Calculated properties

formula & method & remark & result \\
\hline
amorphous Si40Te60 & r²SCAN+rVV10 & a learned potential made the glass & c_v (harmonic, 500 K) 0.274 J/(g K); c_v (harmonic, 600 K) 0.277 J/(g K) \\
amorphous Si–C–N–H (30 at.% Si, 17 at.% C, 5 at.% N and 48 at.% H, ρ = 2.214 g/cm³) & r²SCAN+rVV10 & a learned potential made the glass & c_v (harmonic, 100 K) 0.236 J/(g K); c_v (harmonic, 150 K) 0.416 J/(g K); c_v (harmonic, 200 K) 0.595 J/(g K); c_v (harmonic, 250 K) 0.768 J/(g K); c_v (harmonic, 300 K) 0.925 J/(g K); c_v (harmonic, 400 K) 1.18 J/(g K) \\
amorphous B15Cr15Fe70 & r²SCAN & a learned potential made the glass & c_v (harmonic, 500 K) 0.487 J/(g K); c_v (harmonic, 600 K) 0.494 J/(g K) \\
amorphous Ta0.44Zr0.33Al0.23O2.105 & r²SCAN+rVV10 & a learned potential made the glass & c_v (harmonic, 100 K) 0.147 J/(g K); c_v (harmonic, 150 K) 0.226 J/(g K); c_v (harmonic, 200 K) 0.289 J/(g K); c_v (harmonic, 250 K) 0.338 J/(g K); c_v (harmonic, 300 K) 0.374 J/(g K); c_v (harmonic, 400 K) 0.423 J/(g K) \\
amorphous Al5B27Fe68 & r²SCAN & a learned potential made the glass & c_v (harmonic, 100 K) 0.231 J/(g K); c_v (harmonic, 150 K) 0.341 J/(g K); c_v (harmonic, 200 K) 0.412 J/(g K); c_v (harmonic, 250 K) 0.459 J/(g K); c_v (harmonic, 300 K) 0.491 J/(g K); c_v (harmonic, 400 K) 0.529 J/(g K) \\
amorphous In0.49Ga0.19Sn0.18Zn0.14O1.52 & r²SCAN+rVV10 & a learned potential made the glass & c_v (harmonic, 100 K) 0.176 J/(g K); c_v (harmonic, 150 K) 0.256 J/(g K); c_v (harmonic, 200 K) 0.317 J/(g K); c_v (harmonic, 250 K) 0.362 J/(g K); c_v (harmonic, 300 K) 0.394 J/(g K); c_v (harmonic, 400 K) 0.435 J/(g K) \\
amorphous Si49B37Al14 oxynitride with 48% N & r²SCAN+rVV10 & a learned potential made the glass & c_v (harmonic, 100 K) 0.222 J/(g K); c_v (harmonic, 150 K) 0.381 J/(g K); c_v (harmonic, 200 K) 0.526 J/(g K); c_v (harmonic, 250 K) 0.653 J/(g K); c_v (harmonic, 300 K) 0.763 J/(g K); c_v (harmonic, 400 K) 0.934 J/(g K) \\
amorphous Al0.5Si0.24Zr0.14Hf0.12OxNy (N/(N+O) = 0.09) & r²SCAN+rVV10 & a learned potential made the glass & c_v (harmonic, 500 K) 0.688 J/(g K); c_v (harmonic, 600 K) 0.723 J/(g K) \\
amorphous Al0.82Zr0.18O1.59 & r²SCAN+rVV10 & a learned potential made the glass & c_v (harmonic, 500 K) 0.852 J/(g K); c_v (harmonic, 600 K) 0.895 J/(g K) \\
amorphous Si58La25Al17 oxynitride with 45% N & r²SCAN+rVV10 & a learned potential made the glass & c_v (harmonic, 500 K) 0.648 J/(g K); c_v (harmonic, 600 K) 0.685 J/(g K) \\
amorphous Zr0.31Hf0.28Ta0.23Ti0.18O2.115 & r²SCAN+rVV10 & a learned potential made the glass & c_v (harmonic, 100 K) 0.143 J/(g K); c_v (harmonic, 150 K) 0.219 J/(g K); c_v (harmonic, 200 K) 0.279 J/(g K); c_v (harmonic, 250 K) 0.324 J/(g K); c_v (harmonic, 300 K) 0.357 J/(g K); c_v (harmonic, 400 K) 0.400 J/(g K) \\
amorphous In0.81Ga0.19O1.5 & r²SCAN+rVV10 & a learned potential made the glass & c_v (harmonic, 500 K) 0.435 J/(g K); c_v (harmonic, 600 K) 0.448 J/(g K) \\
amorphous Si0.78Al0.22OxNy (N/(N+O) = 0.68) & r²SCAN+rVV10 & a learned potential made the glass & c_v (harmonic, 100 K) 0.184 J/(g K); c_v (harmonic, 150 K) 0.340 J/(g K); c_v (harmonic, 200 K) 0.483 J/(g K); c_v (harmonic, 250 K) 0.607 J/(g K); c_v (harmonic, 300 K) 0.711 J/(g K); c_v (harmonic, 400 K) 0.866 J/(g K) \\
amorphous B7Fe69Ni11Zr13 & r²SCAN & a learned potential made the glass & c_v (harmonic, 500 K) 0.415 J/(g K); c_v (harmonic, 600 K) 0.419 J/(g K) \\
amorphous Ag20Ge19Si11S50 & r²SCAN+rVV10 & a learned potential made the glass & c_v (harmonic, 500 K) 0.439 J/(g K); c_v (harmonic, 600 K) 0.444 J/(g K) \\